Computed values

PBE predicts that HfFeIn (P2₁/m) has a volume of 18.1 Å³/atom.
PET-OMat-S (machine-learned potential) gives GeY₂S₄ (I4̄m2) a volume of 23.8 Å³/atom.
PET-OMat-S (machine-learned potential) gives ordered inverse spinel Mg₂TiO₄ (biaxially strained by -3% in the (001) plane) a volume of 10.8 Å³/atom.
RPBE+D3 predicts that InGaAlP₃ (Cm) has a volume of 22.4 Å³/atom.
WC predicts that Cd2Zn3S4Se (R3m) (at 1 GPa) has a volume of 21.6 Å³/atom.
PBE predicts that Ag₅CuSn₂ (Pmm2) (biaxially strained by -1% in the (100) plane) has a volume of 18.5 Å³/atom.
r²SCAN+rVV10 gives WReS4 (P21/m) (at 6 GPa) a volume of 16.7 Å³/atom.
PET-OMat-S (machine-learned potential) gives MnRhIn₂ (Fm3̄m) (pressure: 3 GPa) a volume of 16.2 Å³/atom.
PBE gives ordered Sn₀.₅Si₀.₅O₂ (P2₁) a volume of 18.6 Å³/atom.
revPBE gives PtAu (P4/mmm) a volume of 17.1 Å³/atom.
PBEsol predicts that Na3SbO3 (I-43m) (at 6 GPa) has a volume of 13.7 Å³/atom.
PBEsol gives TaNb₂Ru₉ (Cmmm) a volume of 14.3 Å³/atom.